Calculated properties

Co2NiCu [I4/mmm], (100) surface, 6.9 Å film by WC => DOS within ~0.2 eV of EF 1.328 states/eV per atom, spin polarization ratio near the Fermi energy -72.15 %, largest atomic spin magnetic moment 1.844 Bohr magnetons
beta-tin-type indium antimonide [I-4m2], (100) surface, 11.6 Å film by r²SCAN+SOC => DOS within ~0.2 eV of EF 0.338 states/eV per atom
lanthanum aluminum germanide, (110) film, about 8 Å thick by PBEsol => DOS within ~0.2 eV of EF 0.500 states/eV per atom
iron monoaluminide [Pm-3m], (110) surface, 4.1 Å film by PBE => DOS within ~0.2 eV of EF 0.985 states/eV per atom, spin polarization ratio near the Fermi energy -48.25 %, largest atomic spin magnetic moment 2.268 Bohr magnetons
fluorite-type cobalt disilicide, (110) surface, 5.6 Å film by PBE => DOS within ~0.2 eV of EF 0.495 states/eV per atom
Hf4TiN5 [I4/mmm], (110) surface, 6.7 Å film by r2SCAN => DOS within ~0.2 eV of EF 0.350 states/eV per atom
ZrTi4N5 [I4/m], (001) surface, 4.3 Å film by PBEsol (remark: doubtful) => DOS within ~0.2 eV of EF 0.466 states/eV per atom
SrAg2, (110) film, about 8 Å thick by PBEsol => DOS within ~0.2 eV of EF 0.490 states/eV per atom
SrAg2AlSb [I4mm] by PBE+D3(BJ) => DOS within ~0.2 eV of EF 0.283 states/eV per atom
TaVP2 [Imm2], (100) surface, 9.7 Å film by vdW-DF => DOS within ~0.2 eV of EF 0.691 states/eV per atom
WPtPd [Imm2], (100) surface, 5.5 Å film by PBEsol => DOS within ~0.2 eV of EF 0.531 states/eV per atom
YNbSi4 [Amm2], (010) surface, 7.3 Å film by PBE => DOS within ~0.2 eV of EF 0.587 states/eV per atom
PtSTe [P3m1], (11-20) surface, 7.7 Å film by PBEsol => DOS within ~0.2 eV of EF 0.724 states/eV per atom
Mo2ReS5Se [Cm], sheet, 1 layer by LDA => DOS within ~0.2 eV of EF 0.622 states/eV per atom
ZrNiSi2 [Pmn21], (010) surface, 11.3 Å film by LDA => DOS within ~0.2 eV of EF 0.473 states/eV per atom
Pt2GeSi [P21/m], (010) surface, 7.3 Å film by RPBE => DOS within ~0.2 eV of EF 0.400 states/eV per atom
InGaBi2 [P42/nmc], (001) surface, 9.9 Å film by rSCAN (remark: doubtful) => DOS within ~0.2 eV of EF 0.323 states/eV per atom
Ti2SiGe, (010) film, about 7 Å thick (on the ordered crystal's own axes), with Pt for the outermost Ge by rev-vdW-DF2 (remark: doubtful) => DOS within ~0.2 eV of EF 0.925 states/eV per atom
cobalt [Fm-3m], (110) surface, 7.4 Å film by PBEsol => DOS within ~0.2 eV of EF 1.071 states/eV per atom, spin polarization ratio near the Fermi energy -70.58 %, largest atomic spin magnetic moment 1.879 Bohr magnetons
WTiO4 [Cmmm], (010) surface, 3.4 Å film by PBEsol => DOS within ~0.2 eV of EF 0.741 states/eV per atom
Ba-122 (Ba122), (100) surface, 5.9 Å film by PBEsol (remark: doubtful) => DOS within ~0.2 eV of EF 1.208 states/eV per atom
HfNbCN [R3m], (11-20) surface, 7.9 Å film by PBE => DOS within ~0.2 eV of EF 0.409 states/eV per atom
C54-titanium disilicide, (010) surface, 10.3 Å film by PBEsol => DOS within ~0.2 eV of EF 0.544 states/eV per atom
cobalt ditelluride [P-3m1], sheet, 2 layers by LDA => DOS within ~0.2 eV of EF 0.606 states/eV per atom
PdNiSi2, (010) film, about 11 Å thick (on the ordered crystal's own axes) by PBEsol => DOS within ~0.2 eV of EF 0.338 states/eV per atom
Mg3Sn, (0001) film, about 10 Å thick, with In for the outermost Mg by LDA (remark: doubtful) => DOS within ~0.2 eV of EF 0.484 states/eV per atom
C11b tungsten disilicide, (001) surface, 11.8 Å film by r2SCAN => DOS within ~0.2 eV of EF 0.372 states/eV per atom
TaNiAl2 [I-4m2], (100) surface, 3.8 Å film by revPBE (remark: doubtful) => DOS within ~0.2 eV of EF 0.467 states/eV per atom
PtPd5Si3 [Amm2], (010) surface, 5.6 Å film by PBEsol => DOS within ~0.2 eV of EF 0.305 states/eV per atom
Pt2Al9 [P21/c], (001) surface, 8.8 Å film by WC => DOS within ~0.2 eV of EF 0.352 states/eV per atom
Ta3CN2 [Amm2], (010) surface, 13.7 Å film by rev-vdW-DF2 => DOS within ~0.2 eV of EF 0.361 states/eV per atom
β-brass (CuZn), (110) surface, 6.2 Å film by PBE => DOS within ~0.2 eV of EF 0.360 states/eV per atom